Computed values

Al2NP (R3m, no. 160), -1.6% isotropic strain within the (0001) plane by vdW-DF-C09 -> E_strained − E_unstrained 4.918 meV per atom, mean in-plane stress σ∥ (positive = tensile) -3.418 GPa
PtS (P42/mmc), +1.5% uniaxial strain along [001] by r2SCAN -> E_strained − E_unstrained 2.636 meV per atom, longitudinal stress in uniaxial tension (+) or compression (−) 3.024 GPa
graphite (C) (P63/mmc), -1.2% biaxial strain in the (0001) plane by GFN1-xTB (tight binding) -> E_strained − E_unstrained 11.98 meV per atom, mean in-plane stress σ∥ (positive = tensile) -19.20 GPa
rock-salt lithium fluoride, +1.5% axial strain along [001] at fixed cross-section by PBEsol -> E_strained − E_unstrained 0.642 meV per atom
antifluorite lithium sulphide, -2.4% isotropic strain within the (111) plane by SevenNet-0 (machine-learned potential) -> E_strained − E_unstrained 4.592 meV per atom, mean in-plane stress σ∥ (positive = tensile) -2.046 GPa
bcc rubidium, -0.8% isotropic strain within the (001) plane by SevenNet-0 (machine-learned potential) (remark: doubtful: the cell may not be fully relaxed) -> E_strained − E_unstrained 0.000 meV per atom, mean in-plane stress σ∥ (positive = tensile) 0.000 GPa
antifluorite lithium selenide, (111)-plane biaxial strain: +2%, cell clamped out of plane by PBE+D3(BJ) -> E_strained − E_unstrained 3.910 meV per atom, mean in-plane stress σ∥ (positive = tensile) 1.799 GPa
ordered Mg0.5Zn0.5O (P3m1, no. 156), ε_[0001] = +3%, uniaxial by PET-OMAD-S (machine-learned potential) -> E_strained − E_unstrained 4.148 meV per atom, longitudinal stress in uniaxial tension (+) or compression (−) 3.947 GPa
wurtzite zinc(II) oxide (P63mc, no. 186), (0001)-plane biaxial strain: +3.6%, cell clamped out of plane by rigid-ion Morse (force field) -> E_strained − E_unstrained 29.79 meV per atom, mean in-plane stress σ∥ (positive = tensile) 10.40 GPa
ordered In0.5Al0.5N (R-3m, no. 166), -1% isotropic strain within the (0001) plane by PET-OMat-S (machine-learned potential) -> E_strained − E_unstrained 3.275 meV per atom, mean in-plane stress σ∥ (positive = tensile) -5.119 GPa
HfSiC2 (R3m, no. 160), -2.4% isotropic strain within the (0001) plane by r2SCAN -> E_strained − E_unstrained 17.48 meV per atom, mean in-plane stress σ∥ (positive = tensile) -9.253 GPa
infinite-layer CaCuO2, +1% isotropic strain within the (100) plane by PET-OMat-S (machine-learned potential) -> E_strained − E_unstrained 1.547 meV per atom, mean in-plane stress σ∥ (positive = tensile) 1.968 GPa
α-beryllia, -1.5% isotropic strain within the (0001) plane by r2SCAN -> E_strained − E_unstrained 5.847 meV per atom, mean in-plane stress σ∥ (positive = tensile) -8.815 GPa
LiAlSi (F-43m, no. 216), +2% isotropic strain within the (110) plane by LDA -> E_strained − E_unstrained 6.676 meV per atom, mean in-plane stress σ∥ (positive = tensile) 3.079 GPa
lithium calcium germanate (I-42m, no. 121), +1.5% isotropic strain within the (001) plane by rigid-ion Morse (force field) -> E_strained − E_unstrained 3.055 meV per atom, mean in-plane stress σ∥ (positive = tensile) 2.943 GPa
rock-salt lithium chloride, (001)-plane biaxial strain: +3.6%, cell clamped out of plane by PBE -> E_strained − E_unstrained 7.510 meV per atom, mean in-plane stress σ∥ (positive = tensile) 2.171 GPa
L10 AuCu, +0.5% isotropic strain within the (001) plane by EAM (force field) -> E_strained − E_unstrained 0.120 meV per atom, mean in-plane stress σ∥ (positive = tensile) 0.258 GPa
ordered In0.5Al0.5P (P-4m2, no. 115), ε_[100] = -2.4%, uniaxial by PET-OMat-S (machine-learned potential) -> E_strained − E_unstrained 4.423 meV per atom, longitudinal stress in uniaxial tension (+) or compression (−) -2.553 GPa
YScGaN3 (P3m1, no. 156), -1.5% isotropic strain within the (0001) plane by PET-MAD-S 1.6 (machine-learned potential) -> E_strained − E_unstrained 7.505 meV per atom, mean in-plane stress σ∥ (positive = tensile) -7.020 GPa
AlB2-type yttrium diboride (P6/mmm, no. 191), -2.4% isotropic strain within the (0001) plane by MACE-MPA-0 (machine-learned potential) -> E_strained − E_unstrained 17.31 meV per atom, mean in-plane stress σ∥ (positive = tensile) -9.891 GPa
rock-salt sodium fluoride (Fm-3m, no. 225), ε_[111] = +2%, uniaxial by r2SCAN+D3(BJ) -> E_strained − E_unstrained 1.027 meV per atom, longitudinal stress in uniaxial tension (+) or compression (−) 1.429 GPa
B2NP (Amm2), -4.5% uniaxial strain along [100], other dimensions held by GFN1-xTB (tight binding) -> E_strained − E_unstrained 35.00 meV per atom, longitudinal stress in uniaxial tension (+) or compression (−) -24.63 GPa
rock-salt strontium sulphide (Fm-3m, no. 225), ε_[111] = +3.6%, uniaxial by PBEsol -> E_strained − E_unstrained 7.264 meV per atom, longitudinal stress in uniaxial tension (+) or compression (−) 2.554 GPa
zinc-blende gallium(III) arsenide, +1.2% isotropic strain within the (001) plane by PET-MAD-S 1.6 (machine-learned potential) -> E_strained − E_unstrained 1.983 meV per atom, mean in-plane stress σ∥ (positive = tensile) 1.181 GPa
cubic boron phosphide, ε_[111] = +1.2%, uniaxial by PBE -> E_strained − E_unstrained 2.028 meV per atom, longitudinal stress in uniaxial tension (+) or compression (−) 4.682 GPa
Cd2SSe (P-4m2), -2.4% biaxial strain in the (001) plane by MACE-MPA-0 (machine-learned potential) -> E_strained − E_unstrained 3.764 meV per atom, mean in-plane stress σ∥ (positive = tensile) -0.907 GPa
CaF2-type cobalt disilicide, ε_[001] = +1.5%, uniaxial by PET-MAD-S 1.6 (machine-learned potential) -> E_strained − E_unstrained 0.733 meV per atom, longitudinal stress in uniaxial tension (+) or compression (−) 1.399 GPa
2H-Si0.5Ge0.5, (0001)-plane biaxial strain: +3.6%, cell clamped out of plane by LDA -> E_strained − E_unstrained 34.32 meV per atom, mean in-plane stress σ∥ (positive = tensile) 6.810 GPa
InAlPAs (P3m1, no. 156), +0.75% isotropic strain within the (0001) plane by PET-MAD-S 1.6+D3(BJ) (machine-learned potential) -> E_strained − E_unstrained 1.275 meV per atom, mean in-plane stress σ∥ (positive = tensile) 1.127 GPa
cubic boron nitride, (110)-plane biaxial strain: -3%, cell clamped out of plane by PET-MAD-S 1.6 (machine-learned potential) -> E_strained − E_unstrained 34.88 meV per atom, mean in-plane stress σ∥ (positive = tensile) -33.75 GPa
alpha-gallium(III) nitride, -3% axial strain along [0001] at fixed cross-section by GFN1-xTB (tight binding) -> E_strained − E_unstrained 7.698 meV per atom, longitudinal stress in uniaxial tension (+) or compression (−) -6.476 GPa
cristobalite-type boron arsenate (I-4, no. 82), (001)-plane biaxial strain: +1.5%, cell clamped out of plane by PBE+D3(BJ) -> E_strained − E_unstrained 1.264 meV per atom, mean in-plane stress σ∥ (positive = tensile) 1.522 GPa